Computed values

formula  symmetry  system  method  remark  result
Tl<sub>2</sub>SiS<sub>3</sub>  P-1  Si interstitial (Si<sub>i</sub>)  HSE06 hybrid DFT  further charges may be stable  transition level ε(+3/+4) measured from the VBM 0.58 eV; transition level ε(+3/+4) measured down from the CBM 2.06 eV; transition level ε(+2/+3) measured from the VBM 0.65 eV; transition level ε(+2/+3) measured down from the CBM 1.99 eV; transition level ε(+1/+2) measured from the VBM 1.20 eV; transition level ε(+1/+2) measured down from the CBM 1.44 eV
La<sub>3</sub>AlO<sub>6</sub>  Cmc2<sub>1</sub>  Fe dopant on an Al site (Fe<sub>Al</sub>), at the chemical potential limit most favorable to the defect  r2SCAN with HSE06 band edges  -  formation energy at the VBM for charge state -3 14.21 eV
ordered Hf<sub>0.5</sub>Zr<sub>0.5</sub>O<sub>2</sub>  Pc  W–Si complex (W<sub>Hf</sub>–Si<sub>Hf</sub>), chemically ordered alloy  r2SCAN meta-GGA  -  pair binding energy ((Si<sub>Hf</sub>–W<sub>Hf</sub>)<sup>•••</sup> from Si<sub>Hf</sub><sup>•</sup> + W<sub>Hf</sub><sup>••</sup>, positive means attraction) 0.35 eV; pair binding energy ((Si<sub>Hf</sub>–W<sub>Hf</sub>)<sup>••</sup> from Si<sub>Hf</sub><sup>×</sup> + W<sub>Hf</sub><sup>••</sup>, positive means attraction) 0.71 eV; pair binding energy ((Si<sub>Hf</sub>–W<sub>Hf</sub>)<sup>•</sup> from Si<sub>Hf</sub><sup>×</sup> + W<sub>Hf</sub><sup>•</sup>, positive means attraction) 0.50 eV; pair binding energy ((Si<sub>Hf</sub>–W<sub>Hf</sub>)<sup>×</sup> from Si<sub>Hf</sub><sup>×</sup> + W<sub>Hf</sub><sup>×</sup>, positive means attraction) 0.09 eV; pair binding energy ((Si<sub>Hf</sub>–W<sub>Hf</sub>)′ from Si<sub>Hf</sub><sup>×</sup> + W<sub>Hf</sub>′, positive means attraction) 0.44 eV
LiIO3  Pna21  (100) surface, ending in Li over O  r2SCAN meta-GGA  -  specific surface energy 0.38 J/m^2
sinoite (Si<sub>2</sub>N<sub>2</sub>O)  -  vacancy–Al complex (Vac<sub>O</sub>–Al<sub>Si</sub>)  HSE06 hybrid DFT  -  pair binding energy ((Al<sub>Si</sub>–Vac<sub>O</sub>)<sup>•</sup> from Al<sub>Si</sub>′ + Vac<sub>O</sub><sup>••</sup>, positive means attraction) 1.97 eV; pair binding energy ((Al<sub>Si</sub>–Vac<sub>O</sub>)′ from Al<sub>Si</sub>′ + Vac<sub>O</sub><sup>×</sup>, positive means attraction) 0.38 eV
hexagonal BN  -  Be–B complex (Be<sub>B</sub>–B<sub>N</sub>)  HSE06 hybrid DFT  B_N–Be_B(+3) may not be converged; B_N(+1) may not be converged  pair binding energy ((B<sub>N</sub>–Be<sub>B</sub>)<sup>•••</sup> from B<sub>N</sub><sup>•</sup> + Be<sub>B</sub><sup>×</sup> + 2 h⁺, positive means attraction) 5.90 eV
Sc<sub>4</sub>PtCu<sub>2</sub>Al  R-3m  Al/Pt site exchange, charge: 0  r2SCAN meta-GGA  -  close anti-site pair energy 0.13 eV
ScSiTe<sub>3</sub>  P-31m  O dopant on a Te site (O<sub>Te</sub>), at the chemical potential limit most favorable to the defect  r2SCAN+rVV10 with HSE06 band edges  -  formation energy at the VBM for charge state 0 1.57 eV; formation energy at the VBM for charge state -1 3.42 eV; formation energy at the VBM for charge state -2 4.64 eV
beta-SnS  Cmcm  Er on Sn's site  HSE06 hybrid DFT  By its imaginary polar vibration the perfect crystal would distort at 0 K, and these numbers are for the undistorted form; 4f levels left out  transition level ε(0/+1) measured from the VBM 0.56 eV; transition level ε(0/+1) measured down from the CBM 0.00 eV
Li<sub>3</sub>As(10-11) surface  P6<sub>3</sub>/mmc  Li termination above 2 Li  r2SCAN meta-GGA  -  change in distance of the outermost Li atoms from the slab midplane on relaxation -0.37 Å
MnZrS4  P2/m  -  HSE06 hybrid DFT  -  calculated E<sub>g</sub> (monolayer) 0.84 eV
Y(CN<sub>2</sub>)F  P2<sub>1</sub>/m  F vacancy defect (Vac<sub>F</sub>), host decomposition products as atomic reservoirs  r2SCAN with HSE06 band edges  -  formation energy at the VBM for charge state +1 -2.10 eV; formation energy at the VBM for charge state 0 1.65 eV; formation energy at the VBM for charge state -1 5.66 eV
ZnBe2Te3  Cc  (33-1) surface, ending in ZnBe2Te3 over ZnBe2Te3, from the bulk band edges  HSE06 hybrid DFT  -  valence band maximum below the vacuum level 5.64 eV
Sr<sub>2</sub>B<sub>2</sub>O<sub>5</sub>(001) surface  P2<sub>1</sub>/c  O termination above O and B  r2SCAN meta-GGA  -  change in distance of the outermost O atoms from the slab midplane on relaxation -0.85 Å
SrAg<sub>2</sub>Te<sub>2</sub>(10-12) surface  P-3m1  Te termination above Ag, from the bulk band edges  r2SCAN+rVV10  -  E<sub>vac</sub> − E<sub>CBM</sub> 3.38 eV
LN-type ZnSnO<sub>3</sub>  -  Sn-on-Zn antisite defect (Sn<sub>Zn</sub>)  HSE06 hybrid DFT  further charges may be stable  transition level ε(+1/+2) measured from the VBM 3.09 eV; transition level ε(+1/+2) measured down from the CBM 0.05 eV; transition level ε(0/+1) measured from the VBM 3.13 eV; transition level ε(0/+1) measured down from the CBM 0.01 eV